ordered Sc0.875Ga0.125N (Cmmm, orthorhombic), in the unit cell of Sc7InN8 / DFT (r2SCAN) / mean nearest-neighbour distance 2.252 Å / average of the 6 shortest interatomic distances from the Ga site 2.251 Å
AgRhSe2 (R3m, rhombohedral), in the unit cell of KRhSe2 / DFT (r2SCAN) / mean nearest-neighbour distance 2.643 Å / average of the 16 shortest interatomic distances from the Ag site 3.715 Å
HfRu2TiO8 (Cmm2, orthorhombic), in the unit cell of HfZr2TiO8 / DFT (r2SCAN) / mean nearest-neighbour distance 1.983 Å / average of the 6 shortest interatomic distances from the Ru site 2.056 Å
TaIrGe (P-6m2, hexagonal), in the unit cell of HfIrGe / DFT (r2SCAN) / mean nearest-neighbour distance 2.641 Å / average of the 14 shortest interatomic distances from the Ta site 2.943 Å
SrCoO6Br (P312, trigonal), +1% axial strain along [0001] at fixed cross-section / DFT (r2SCAN) / mean nearest-neighbour distance 1.903 Å / shortest bond length from O to its first coordination sphere 1.820 Å / first-shell O bond distance (max.) 1.874 Å
Cd2Zn3S4Se (I-4m2), on the lattice of Mg2Zn3S4Se / DFT (r2SCAN) / mean nearest-neighbour distance 2.382 Å / average of the 4 shortest interatomic distances from the Cd site 2.536 Å
ordered Ga0.5Al0.5P (P3m1, trigonal), +3% axial strain along [11-20] at fixed cross-section / DFT (r2SCAN) / mean nearest-neighbour distance 2.378 Å / shortest bond length from Ga to its first coordination sphere 2.380 Å / first-shell Ga bond distance (max.) 2.400 Å
Pd2CuSn4 (R-3m, rhombohedral), sheared by +1.8% between the [0001] and [1-100] axes / DFT (r2SCAN) / mean nearest-neighbour distance 2.667 Å / shortest bond length from Pd to its first coordination sphere 2.594 Å / first-shell Pd bond distance (max.) 2.859 Å